Calculations on a surface Ir atom (bonded to 9 Ir, and to Cl of the adsorbate; 1.2 Å below the adsorbate-free surface's top heavy atom) beside intact adsorbed GaCl3 on p(2×2)-O/Ir(111) (0.25 ML, fcc hollow) (areal coverage of 0.98 per square nanometer) with PBEsol ΔSCF on r2SCAN+rVV10 geometries (remark: its lab check passed, but had no case like this; at best metastable, as a reacted form is lower) yield a core-level Ir 4f7/2 binding energy (from the Fermi level, calibrated to one measured line) of 60.46 eV and a core-level Ir 4f7/2 binding-energy shift (relative to the substrate's own line) of -0.35 eV.